{"compound": "Ga2S2Te", "space_group": "I4_1md", "system": "Ga-site Ta, 1 in 16", "method": "r2SCAN+D3(BJ)", "net spin moment of the cell [μB]": 2, "largest spin moment on one atom [μB]": 1.001}
{"compound": "NaBrF2", "space_group": "P63/mmc", "system": "Te substituting for Br, 1 in 8", "method": "PBEsol+SOC", "remark": "doubtful: the moment doesn't fit the electron count, so bands are partly filled on this k-mesh", "net spin moment of the cell [μB]": 0.775, "largest spin moment on one atom [μB]": 0.338, "largest orbital moment on one atom, in size [μB]": 0.139}
{"compound": "Fr5AgSb2", "space_group": "R-3m", "system": "Sn substituting for Sb, 1 in 8", "method": "GGA-PBEsol", "remark": "doubtful: the moment doesn't fit the electron count, so bands are partly filled on this k-mesh", "net spin moment of the cell [μB]": 0.502, "largest spin moment on one atom [μB]": 0.114}
{"compound": "B4P3Sb", "space_group": "Amm2", "system": "neutral interstitial Sb, 64-atom cell", "method": "HSE06", "net spin moment of the cell [μB]": 0.999, "largest spin moment on one atom [μB]": 0.192}
{"compound": "orthorhombic MgSiN2", "space_group": "Pna2_1", "system": "Si-site Au, 12.5% Au", "method": "PBEsol+SOC", "net spin moment of the cell [μB]": 2.926, "largest spin moment on one atom [μB]": 0.724, "largest orbital moment on one atom, in size [μB]": 0.195}
{"compound": "ZrTa2MoS8", "space_group": "Pmm2", "system": "neutral S-site vacancy (next to 1 Ta and 2 Zr), 24-atom cell", "method": "r²SCAN", "net spin moment of the cell [μB]": 0.033, "largest spin moment on one atom [μB]": 0.278}
{"compound": "MnRh2S4", "space_group": "I4_1/amd", "system": "Mn-site Cu, 1 in 4", "method": "GGA-PBEsol", "net spin moment of the cell [μB]": 4, "largest spin moment on one atom [μB]": 3.537}
{"compound": "K3TcC4N4O2", "space_group": "P-1", "system": "neutral K-site vacancy (4-fold site), 28-atom cell", "method": "r²SCAN", "net spin moment of the cell [μB]": 1, "largest spin moment on one atom [μB]": 0.253}
{"compound": "beta-TeO3", "system": "Te-site B, 1 in 8", "method": "r²SCAN", "net spin moment of the cell [μB]": 1, "largest spin moment on one atom [μB]": 0.371}
{"compound": "In3Ga5Se8", "space_group": "P3m1", "system": "Ga-site Pb (site 4 of 5), 1 in 15", "method": "rVV10", "remark": "doubtful", "net spin moment of the cell [μB]": 0.333, "largest spin moment on one atom [μB]": 0.041}
{"compound": "Bi2InSb3Te9", "space_group": "P3m1", "system": "neutral F interstitial, 45-atom cell", "method": "LDA", "remark": "doubtful", "net spin moment of the cell [μB]": 0.001, "largest spin moment on one atom [μB]": 0.000}
{"compound": "BaTl2Cr2O8", "space_group": "R-3m", "system": "neutral Ba interstitial, 26-atom cell", "method": "optB86b-vdW", "net spin moment of the cell [μB]": 2, "largest spin moment on one atom [μB]": 0.785}